First-principles data

1. Ga3Al2As3Sb2 (space group Cm), (010) face, 4.1 Å thick: PBEsol EA 3.7 eV
2. GaAl2As3 (gallium aluminum arsenide) (space group P63mc), (10-10) face, 3.5 Å thick: HSEsol EA 3.1 eV